DFT results

We ran r2SCAN on oxygen interstitial (O_i) in low-density amorphous InGaZnO4, density 4.75 g/cc (site that relaxes to a peroxide ion in charge state 0, with one O bonded to Zn at 1.96 Å and Ga at 2.13 Å and the second O to Zn at 2.02 Å and In at 2.16 Å) (remark: a learned potential made the glass; not checked against measurements, and a related check on crystals missed; a single hole may be bound too weakly; one site in one model; a lower form of another sort isn't counted) and found that its (−1/−2) charge transition level below the CBM is 1.38 eV and its (−1/−2) charge transition level above the VBM is 0.20 eV. When substitutional B on the O site (BO) in rhombohedral BTO is calculated with DD-RSH-CAM (remark: not converged with the cell's size), the (+4/−2) charge transition level below the CBM is 0.75 eV. We ran HSE06 on substitutional Er on the La site (ErLa) in hexagonal lanthana (remark: r2SCAN misplaces the host's 4f levels; the host's gap may be too narrow; the carriers may be the host's own) and found that its (0/−1) charge transition level below the CBM is 0.29 eV. We ran HSE06 on the N_O defect in a-In-Zn-O (In/Zn = 1/2) (where the removed O had bonds to Zn (1.94 and 2.32 Å) and In (2.17 and 2.17 Å)) (remark: a learned potential made the glass; not checked against measurements, and a related check on crystals missed; a single hole may be bound too weakly; one site in one model; includes a lasting rearrangement of the glass) and found that its (+1/0) charge transition level below the CBM is 0.99 eV, its (0/−1) charge transition level below the CBM is 0.34 eV, its (+1/0) charge transition level above the VBM is 1.10 eV and its (0/−1) charge transition level above the VBM is 1.75 eV. When interstitial O in non-crystalline In-Ga oxide of metal ratio In:Ga = 1:1 (where the defect of charge 0 is a peroxide species, first O coordinated to Ga at 1.90 Å and In at 2.18 and 2.53 Å, second to In at 2.13 and 2.43 Å) is calculated with DD-PBE0 (remark: a learned potential made the glass; not checked against measurements, and a related check on crystals missed; one site in one model), the (0/−2) charge transition level below the CBM is 1.52 eV. When an O vacancy in amorphous In-Ga-Zn oxide (In:Ga:Zn = 1:4:1) (174-atom sample no. 6) is calculated with r2SCAN (remark: a learned potential made the glass; not checked against measurements; the RPA puts such levels lower in energy), the energy of the conduction band minimum relative to the (+2/0) transition level, between each charge state's most favourable site is -0.09 eV. When interstitial O in non-crystalline Ga-Zn oxide of metal ratio Ga:Zn = 2:1 (at a site where it rests at charge 0 as a peroxide ion, with O bonded to Ga at 1.95 Å, Zn at 2.03 Å, Ga at 2.03 Å, and O bonded to Ga at 1.99 Å, Zn at 2.22 Å) is calculated with HSE06 (relaxed in HSE06) (remark: a learned potential made the glass; not checked against measurements, and a related check on crystals missed; one site in one model; a lower form of another sort isn't counted), the (0/−1) charge transition level below the CBM is 1.17 eV and the (0/−1) charge transition level above the VBM is 2.06 eV. We ran HSE06 (relaxed in HSE06) on H_O in a-InSiO (In:Si = 14:1) (averaged across sites) (remark: a learned potential made the glass; not checked against measurements; the RPA puts such levels lower in energy; some of its traps are shallow in r2SCAN, and may ionise in a larger cell; leaves out sites that trap nothing; at some sites another trap is over 1 eV lower) and found that its (+1/−1) charge transition level below the CBM is -1.07 eV and its CTL (+1/-1) depth from the CBM, including any downhill hop at each charge is -1.31 eV. When Mn on B's site in free-standing monolayer h-BN is calculated with r2SCAN+rVV10 (remark: the conduction band edge is a weakly bound state; such values missed their lab check), the (+1/0) charge transition level below the CBM is 4.63 eV and the (0/−1) charge transition level below the CBM is 2.02 eV.